Computed values

| Crystal | Symmetry | System | Theory | Result | experiment |
|---|---|---|---|---|---|
| Hg₂Pd₃₀Ti₈C | I4/mmm | without spin polarization | r²SCAN | density 10.84 g/cc; energy of cohesion 4.65 eV/atom; DOS at the Fermi level 0.347 per eV per atom | - |
| monoclinic niobium ditelluride | C2/m | - | vdW-DF-cx | density 7.55 g/cc; E_compound − E_competing phases -45 meV per atom; DOS at the Fermi level 0.39 per eV per atom | density 7.6 g/cm³ |
| MgBi₂O₅ | Pbca | - | r²SCAN | density 7.77 g/cc; E_compound − E_competing phases 34 meV per atom; energy of cohesion 4.10 eV/atom | - |
| AgGaTeS | Cc | - | r2SCAN+rVV10 | density 5.53 g/cc; E_compound − E_competing phases 27 meV per atom; energy of cohesion 3.38 eV/atom | - |
| AgZnInTe3 | Cm | - | r2SCAN+rVV10 | density 5.88 g/cc; E_compound − E_competing phases 14 meV per atom; energy of cohesion 2.88 eV/atom | - |
| TiTe (titanium monotelluride) | P6₃/mmc | - | r²SCAN | density 6.29 g/cc; E_compound − E_competing phases 57 meV per atom; energy of cohesion 4.24 eV/atom; DOS at the Fermi level 0.48 per eV per atom | - |
| Zn₃TeSe₂ | Cc | - | r2SCAN+rVV10 | density 5.50 g/cc; E_compound − E_competing phases 14 meV per atom; energy of cohesion 2.88 eV/atom | - |
| Hg₆Cs₂S₇ | P4₂nm | - | r2SCAN+rVV10 | density 6.87 g/cc; E_compound − E_competing phases 5 meV per atom; energy of cohesion 2.38 eV/atom | density 6.789 g/cm³ (tetragonal, 215 K, calculated from X-ray cell) |